Calculations on D023-Ga3Zr (I4/mmm, No. 139) with DFT (r2SCAN) yield a density of states within about 0.2 eV of the Fermi level of 0.218 states/eV per atom.